First-principles data

formula  space group  functional  Fröhlich α for holes  Frohlich parameter (electron)
wurtz-stannite AgCd<sub>2</sub>GaS<sub>4</sub>  -  r²SCAN  1.4  0.52
CaMg<sub>5</sub>S<sub>6</sub>  C2/m  r²SCAN  2.5  1.6
Ca<sub>3</sub>MoO<sub>6</sub>  R-3  r²SCAN  6.6  3.7
wurtz-stannite Cu<sub>2</sub>HgSiS<sub>4</sub>  -  r²SCAN  1.1  0.52
wurtzite-stannite Cu<sub>2</sub>HgGeS<sub>4</sub>  -  r²SCAN  0.68  0.26
Sc<sub>2</sub>TiO<sub>5</sub>  Cmc2<sub>1</sub>  r²SCAN  3.1  4.5
B1 barium monoxide  -  r²SCAN  4.7  2.9
Rb<sub>2</sub>CaH<sub>4</sub>  I4/mmm  r²SCAN  5.3  3.4
MgB7  Imma  r²SCAN  2.3  1.8
tetragonal SrTiO3  I4/mcm  r²SCAN  3.2  2.1
rhombohedral BiAlO<sub>3</sub>  R3c  r²SCAN  3.7  1.6
MgZn7Se8  F-43m  r²SCAN  0.95  0.41
half-Heusler ScNiSb  -  r²SCAN  0.17  0.25
cristobalite-like germanium(IV) selenide  I-42d  r²SCAN  0.80  0.94
zircon-type lutetium vanadate  I4<sub>1</sub>/amd  r²SCAN  5.6  2.8
RuTe<sub>2</sub> (ruthenium ditelluride)  Pa-3  r²SCAN  0.32  0.17